Computed values

Q: What does HSE06 give for SrSbO3 in R3?
A: The directionally averaged hole effective mass (harmonic mean) is 4.673 m_0.

Q: What does r²SCAN+D3(BJ) give for the AuGaS2 (11-20) surface in R-3m (d_slab = 3.6 Å)?
A: The electron affinity χ is 3.62 eV.

Task: estimate the HSE06 result for TaMnCoGa in F-43m.
Answer: calculated max. energy gap near E_F 1.136 eV and calculated HOMO-LUMO energy gap ΔE_HL 1.136 eV

Task: estimate the PBEsol result for the Na2SrCoO4 (100) surface in I-4 (d_slab = 14.2 Å).
Answer: surface energy 0.78 J m⁻²

Q: What does DD-RSH-CAM give for an In_S center in beta-GaS (1/16 substitution) (remark: doubtful)?
A: The net magnetic moment of the simulation cell (spin only) is 0.500 μB and the highest spin moment of any atom is 0.043 μB.

Task: estimate the N12-SX result for the Ge2Si3 (110) surface in C2/c (H-terminated 9.4 Å slab).
Answer: IP 5.06 eV

Task: estimate the PBEsol result for a Sn_Zn center in ZnTe (1/16 substitution).
Answer: substitution energy E_sub 1.59 eV

Task: estimate the r2SCAN result for a neutral H vacancy in K2NaCrH6 in Fm-3m (30-atom cell).
Answer: avg. 1NN radial relaxation around the defect (+ outward, − inward) 0.053 angstrom and maximum atomic displacement in the host lattice 0.108 angstrom